DFT results

Compound & Space group & Case & Theory & Remark & Maximum zone-center phonon frequency (no LO-TO splitting) [cm⁻¹] \\
\hline
rock-salt TiN & Fm-3m & -3.6% uniaxial strain along [111] & SevenNet-0 (machine-learned potential) & without LO-TO splitting & 521 \\